Computed values

GGA-PBEsol predicts that the (100) surface of Co2NiAgAl4 in Cmmm (9.1 Å film) has a density of states within about 0.2 eV of the Fermi level of 0.514 states/eV per atom.
HISS gives the (10-10) surface plane of niobium vanadium carbide Nb4V2C3 in No. 157 (4.6 Å film) a density of states within about 0.2 eV of the Fermi level of 0.626 states/eV per atom.